SnAg₅ [R32, no. 155], +3.6% biaxial strain in the (10-10) plane / WC / calculated energy gap 0.00 eV
InZnY₂ [P4/mmm, no. 123], +1.2% uniaxial strain along [001] / LAK / calculated energy gap 0.00 eV
Ga₄V₂Ti [I4/mmm, no. 139] / DFT (r2SCAN) / calculated energy gap 0.00 eV
Cd₂AgCuBa₂S₅ [Cm, no. 8] / r2SCANh+SOC / calculated energy gap 2.02 eV